First-principles data

cyclohexasulfur (sulphur) by vdW-DF-cx => longitudinal speed of sound 3.36 km/s, transverse speed of sound 2.09 km/s, Debye temperature 236 K; vs experiment: S (Fddd): Debye temperature = 180 K (calorimetric, from specific heat between half and 1.5 times theta)
spinel Tm$_{2}$CdS$_{4}$ by B3LYP (remark: 4f levels left out) => calculated least direct gap 2.51 eV; vs experiment: band gap = 2.4 eV (spinel)
tetragonal TmNi2B2C (thulium nickel borocarbide) (I4/mmm) by B3LYP (remark: 4f moments left out) => magnetic moment 0.00 μB per atom
hexagonal tungsten tetraboride (WB$_{4}$) (P6$_{3}$/mmc) by MS2 => lattice constant a 2.935 Å, lattice constant c 10.960 Å